Simulation summary

1. Ni2Ru2Mo in I4mm: PBEsol+DMFT maximum PM-phase persistent d-shell moment 0.243 μ_B, largest instantaneous d-shell magnetic moment 1.762 μ_B
2. Mn2LaB2 in Fmmm: PBEsol+DMFT maximum PM-phase persistent d-shell moment 0.930 μ_B, largest instantaneous d-shell magnetic moment 2.129 μ_B, effective mass enhancement 1.964